Simulation summary

At the r2SCAN+rVV10 level, DyK2TbTe4 [P2/m] shows an E_form of -1.66 eV/atom. According to r2SCAN+rVV10, Ag(C6H4N2)2(NO3) [C2] has an E_form of 0.03 eV/atom. At the r2SCAN+rVV10 level, CaInLa2O [P4/mmm] shows an E_form of -1.61 eV/atom. At the r2SCAN level, As4FeV3 [Pm] shows an E_form of -0.48 eV/atom. According to r2SCAN, AgBa2F2O2 [I4/mmm] has an E_form of -2.71 eV/atom. At the r2SCAN level, Ac2NaO6Pt [P21/c] shows an E_form of -2.40 eV/atom. According to r2SCAN+rVV10, Bi2SbTe6Tl3 [C2/m] has an E_form of -0.31 eV/atom. According to r2SCAN+U, CrFrK2O4 [I-42m] has an E_form of -1.94 eV/atom. According to r2SCAN, BiMgNi [P4/nmm] has an E_form of -0.16 eV/atom. At the r2SCAN level, Y5Pt2Ag [I4/mcm] shows an E_form of -0.80 eV/atom. According to r2SCAN+rVV10, ClI2Y [C2/m] has an E_form of -1.96 eV/atom. At the r2SCAN+U level, MnAlTeO6 [C2/c] shows an E_form of -1.99 eV/atom. At the r2SCAN level, LaRh2GeBi [P4/nmm] shows an E_form of -0.76 eV/atom. According to r2SCAN, CuF4Zn [Cmmm] has an E_form of -2.19 eV/atom. According to r2SCAN, MoNbO6Rb [P3] has an E_form of -2.45 eV/atom. At the r2SCAN+rVV10 level, NiSe [P-3m1] shows an E_form of -0.27 eV/atom. As measured, NiSe (phase not stated) has a formation enthalpy of -14.1 kcal/mol (298 K).